Computed values

ScYSe3 (C2/m, no. 12), Y self-interstitial (Y_i), under the most favorable growth conditions for the defect by r2SCAN+rVV10 with HSE06 band edges (remark: further charges may be stable) => formation energy with Fermi level in mid gap -1.32 eV
Cu9O20P4H2 (010) surface (P-1, no. 2), O-terminated, with CuO beneath, from the bulk band edges by HSE => ionization energy 8.2 eV
LaBa2SbO6 (R-3, no. 148), missing O atom (V_O) by r2SCAN with HSE06 band edges (remark: further charges may be stable) => emission width at 300 K (electron capture at charge +1) 0.69 eV
Ca5Si2O11C (P21/c, no. 14), substitutional F impurity at the O site (F_O), 4e site, x = 0.03, y = 0.15, z = 0.62, in the growth limit that most favours the defect by r2SCAN with HSE06 band edges (remark: further charges may be stable) => formation energy with Fermi level in mid gap 1.32 eV
Bi4Y5Se (110) surface (I4/m, no. 87), YBi-terminated, with Bi beneath by r2SCAN+rVV10 => outer atoms move out from slab middle (Y) -0.29 Å, outer atoms move out from slab middle (Bi) 0.20 Å
BaLaAgSe2S (Cmcm), Se vacancy by r2SCAN+rVV10 with HSE06 band edges (remark: further charges may be stable) => transition level above valence band (+2/+1) 1.05 eV, transition level below conduction band (+2/+1) 1.26 eV, transition level above valence band (+1/0) 1.45 eV, transition level below conduction band (+1/0) 0.86 eV
MnCaCl6 (C2, no. 5) by r2SCAN+U+rVV10 => magnetisation 0.17 T
ZrO2 (Pca21), As on Zr's site by HSE => transition level above valence band (+1/-1) 2.53 eV, transition level below conduction band (+1/-1) 2.98 eV
FeSbSe (P21/c, no. 14), substitutional O impurity at the Se site (O_Se) by r2SCAN with HSE06 band edges => zero phonon line (hole capture at charge +1) 0.64 eV, relaxation energy (hole capture at charge +1) 0.18 eV, mean phonon energy (hole capture at charge +1) 25 meV, lower bound on the Huang Rhys factor (hole capture at charge +1) 7.2, classical barrier to nonradiative capture (hole capture at charge +1) 0.30 eV, emission peak if radiative (hole capture at charge +1) 0.46 eV
WZr3N6 (130) surface (Cmc21, no. 36), N-terminated, with Zr and N beneath, from the bulk band edges by r²SCAN => electron affinity 3.2 eV
RbF, Schottky pair, rock-salt by RPA+ on r2SCAN's orbitals => formation energy (far apart and fully charged) 2.33 eV
double perovskite TaYBa2O6 (Fm-3m, no. 225), missing Ba atom (V_Ba) by r2SCAN with HSE06 band edges (remark: further charges may be stable; The perfect crystal gains by a distortion that a defect or a carrier set off in another calculation, so it is probably unstable at 0 K, and these numbers are for the undistorted form) => transition level above valence band (+2/-1) 0.32 eV, transition level below conduction band (+2/-1) 4.64 eV, transition level above valence band (-1/-2) 0.82 eV, transition level below conduction band (-1/-2) 4.14 eV
Au2Ir3La6 (131) surface (C2/m, no. 12), terminated by 3 La, with Ir3Au2 beneath by r²SCAN => tensile surface stress averaged over directions 0.7 N/m
M-type LuTaO4 (C2/c), V on Ta's site by HSE => transition level above valence band (0/-1) 2.98 eV, transition level below conduction band (0/-1) 2.74 eV, transition level above valence band (-1/-2) 3.81 eV, transition level below conduction band (-1/-2) 1.91 eV
(Sb0.625Rh0.375)2Se3 (P1, no. 1), substitutionally disordered alloy by r2SCAN+rVV10 (remark: The cell didn't keep the structure that is given, since its atoms moved up to 1.3 Å from their sites, so its values are those of a distorted form) => volume 24 Å³/atom
SrAl2SiO3N2 (P212121), (001) surface, ending in O over SrAlO, from the bulk band edges by r²SCAN => ionization energy 5.2 eV